First-principles data

vdW-DF3-opt1 predicts that trigonal platinic oxide (PtO2) in P-3m1 (on the lattice of NiO2) (remark: doubtful: it relaxed to a cell whose proportions differ from the given one's by over 8%) has a lowest zone-centre optic mode frequency (negative when imaginary) of 581.3 1/cm.
PET-MAD-S 1.6 (machine-learned potential) predicts that trigonal RaSr2Se3 in P-3m1 has a ΔH_f of -2.31 eV per atom.